Calculated properties

MgHfNbC (P2/m, #10), superlattice, 1/1 stacking
functional: PET-MAD-S 1.6 (machine-learned potential)
heat of formation: -0.48 eV atom⁻¹

Ni4CuAgPb2 (P2_1/m, #11), superlattice, 2/2 stacking
functional: MACE-MPA-0 (machine-learned potential)
remark: doubtful
heat of formation: 0.18 eV atom⁻¹

ZrV2C (Cmcm, #63)
functional: SevenNet-0 (machine-learned potential)
remark: doubtful: it relaxed to a cell whose proportions differ from the given one's by over 8%
heat of formation: -0.33 eV atom⁻¹

rocksalt zinc telluride
functional: PET-OMat-S (machine-learned potential)
heat of formation: -0.18 eV atom⁻¹
measured: ZnTe (F-43m): formation enthalpy -28.5 kcal/mol (298 K)